With RPA@r2SCAN, we obtain for AgMg2GaO4 in I-42m a formation enthalpy of -2.14 eV atom⁻¹.